the decomposition of surface-bound CH<sub>3</sub>CH<sub>2</sub>C(O)CHCHCCH to surface-bound CH<sub>3</sub>CHC(O)CHCHCCH and hydrogen adatom on Mo(110) was studied in r2SCAN+rVV10//rev-vdW-DF2 (remark: not checked against measurements), where its reaction energy relative to isolated adsorbed species, without coadsorbate interactions equals -0.47 eV.
the reaction cymene* + O* → cyclo[C(C(CH3)2)CHCHC(CH3)CHCH]* + OH* on Ru(0001) (cymene: p-cymene) was studied in optB88-vdW//rev-vdW-DF2 (remark: not checked against measurements), where its reaction energy relative to isolated adsorbed species, without coadsorbate interactions equals 0.12 eV.